First-principles data

r2SCAN+rVV10 gives the reaction Ru(tmm)(CO)3 → Ru(tmm)(CO)2* + CO (Ru(tmm)(CO)3 = tricarbonyl(trimethylenemethane)ruthenium) on methylated amorphous SiO2 with 2.8 × 10¹⁴ Si-CH3/cm² and 1.4 × 10¹⁴ OH/cm² (SiOCH model) (A = 1.45 nm² per cell) (remark: one patch of a glass that a learned potential made; the slab may have a lower form) a Bader charge of the reacting O atom at the transition state of -1.46 e, a Bader charge of the reacting Ru atom at the transition state of 0.86 e and a Bader charge of the reacting C atom at the transition state of 1.08 e.